Calculated properties

Mg₃MnY₂ (space group P4/mmm) by GGA-PBEsol -> net spin moment 0.55 μB/atom
Tl2MnSnS4 (space group I-42m) by PBEsol+U -> net spin moment 0.00 μB/atom
Cu₂NiO₄Sn (space group P2/m) by r2SCAN meta-GGA -> net spin moment 0.25 μB/atom
F₆FeNb (space group Fm3̄m), (001)-plane biaxial strain: -1% by PBEsol+SOC -> net spin moment 0.38 μB/atom
As₂Mn₂Zr (space group I4/mmm) by HSE06 hybrid DFT -> net spin moment 1.52 μB/atom
AlCo₃ (space group Pm3̄m) by optB88-vdW -> net spin moment 0.95 μB/atom
La2Co2RhNi (space group C2/m) by HSE12s (remark: doubtful: it relaxed to a cell whose proportions differ from the given one's by over 8%) -> net spin moment 0.68 μB/atom
Sc4HfTiIn6 (space group I4/mmm), +2.25% biaxial strain in the (001) plane by LDA (VWN) -> net spin moment 0.00 μB/atom
Fe₂RhTa (space group I4/mmm), keeping the CrFe₂Rh lattice by r2SCAN meta-GGA -> net spin moment 1.12 μB/atom
I₃Mo (space group C2/m) by BEEF-vdW -> net spin moment 0.00 μB/atom
CeHSe (space group P6₃/mmc) by WC -> net spin moment 0.32 μB/atom
N₃VZr₂ (space group Immm) by r²SCAN-L -> net spin moment 0.33 μB/atom